First-principles data

When SnCoF6 (R-3, No. 148) is calculated with DD-r2SCANH, the magnetic moment is 0.38 μ_B/atom.

When ordered Ga0.25Al0.75P0.75As0.25 (Pmm2, No. 25) is calculated with r2SCAN, the min. optical phonon freq. at Γ (imag. as negative) is 90.94 1/cm, the average high-frequency dielectric constant is 8.044 and the n_∞ (orientational average) is 2.836.